Calculated properties

Task: estimate the r²SCAN result for Mn2Rh5SnB2 (space group P4/mbm).
Answer: electric field gradient Vzz at B 0.32 ×10²¹ V/m², η of the EFG at B 0.43, abs(CQ) for B 0.315 MHz and highest pure quadrupole resonance frequency of boron 0.162 MHz

Q: What does r²SCAN give for tetragonal Y2Ni2Sb (space group P4/mbm)?
A: The electric field gradient Vzz at Sb is -18.0 ×10²¹ V/m², the η of the EFG at Sb is 0.00, the abs(CQ) for Sb is 236 MHz and the highest pure quadrupole resonance frequency of antimony is 70.9 MHz.

Q: What does r²SCAN+rVV10 give for trigonal PtTeS (space group P3m1)?
A: The electric field gradient Vzz at Te is -10.6 ×10²¹ V/m², the η of the EFG at Te is 0.00, the electric field gradient Vzz at S is -2.33 ×10²¹ V/m², the η of the EFG at S is 0.00, the abs(CQ) for S is 3.91 MHz and the highest pure quadrupole resonance frequency of sulfur is 1.95 MHz.

Task: estimate the r²SCAN result for monoclinic NiPS (space group P2_1/c).
Answer: electric field gradient Vzz at S 8.73 ×10²¹ V/m², η of the EFG at S 0.24, abs(CQ) for S 14.6 MHz and highest pure quadrupole resonance frequency of sulfur 7.40 MHz

Q: What does r²SCAN+rVV10 give for cubic Sr3BiN (space group Pm-3m)?
A: The electric field gradient Vzz at Sr is -20.1 ×10²¹ V/m², the η of the EFG at Sr is 0.00, the abs(CQ) for Sr is 148 MHz, the highest pure quadrupole resonance frequency of strontium is 24.6 MHz, the electric field gradient Vzz at Bi is 0.00 ×10²¹ V/m² and the electric field gradient Vzz at N is 0.00 ×10²¹ V/m².

Q: What does r²SCAN+rVV10 give for tetragonal Ba5PbI4 (space group I4/m)?
A: The electric field gradient Vzz at Pb is 10.9 ×10²¹ V/m², the η of the EFG at Pb is 0.00, the electric field gradient Vzz at I is 2.01 ×10²¹ V/m², the η of the EFG at I is 0.97, the abs(CQ) for I is 33.4 MHz and the highest pure quadrupole resonance frequency of iodine is 8.88 MHz.

Q: What does r²SCAN give for monoclinic Na2CrIr2S6 (space group C2/m)?
A: The electric field gradient Vzz at Na is -0.25 ×10²¹ V/m², the η of the EFG at Na is 0.53, the abs(CQ) for Na is 0.637 MHz, the highest pure quadrupole resonance frequency of sodium is 0.333 MHz, the electric field gradient Vzz at Cr is 1.55 ×10²¹ V/m² and the η of the EFG at Cr is 0.63.

Q: What does r²SCAN give for monoclinic TiFePt3 (space group C2/c)?
A: The electric field gradient Vzz at Ti is -1.53 ×10²¹ V/m², the η of the EFG at Ti is 0.03, the abs(CQ) for Ti is 9.14 MHz, the highest pure quadrupole resonance frequency of titanium is 1.96 MHz, the electric field gradient Vzz at Fe is -3.95 ×10²¹ V/m² and the η of the EFG at Fe is 0.44.

Q: What does r²SCAN+rVV10 give for rhombohedral La8Te4SeS3 (space group R-3m)?
A: The electric field gradient Vzz at Se is -0.60 ×10²¹ V/m², the η of the EFG at Se is 0.00, the electric field gradient Vzz at S is -0.15 ×10²¹ V/m², the η of the EFG at S is 0.86, the abs(CQ) for S is 0.248 MHz and the highest pure quadrupole resonance frequency of sulfur is 0.138 MHz.

Q: What does r²SCAN give for orthorhombic Sr2Fe4CP3 (space group Amm2)?
A: The electric field gradient Vzz at Fe is 2.39 ×10²¹ V/m², the η of the EFG at Fe is 0.26, the electric field gradient Vzz at C is 2.39 ×10²¹ V/m² and the η of the EFG at C is 0.12.

Q: What does r²SCAN give for orthorhombic YNiRh (space group Imma)?
A: The electric field gradient Vzz at Rh is -8.62 ×10²¹ V/m² and the η of the EFG at Rh is 0.38.

Q: What does r²SCAN+rVV10 give for cubic Cs2SCl6 (space group Fm-3m)?
A: The electric field gradient Vzz at Cs is 0.00 ×10²¹ V/m², the electric field gradient Vzz at S is 0.00 ×10²¹ V/m², the electric field gradient Vzz at Cl is 24.7 ×10²¹ V/m², the η of the EFG at Cl is 0.00, the abs(CQ) for Cl is 48.7 MHz and the highest pure quadrupole resonance frequency of chlorine is 24.4 MHz.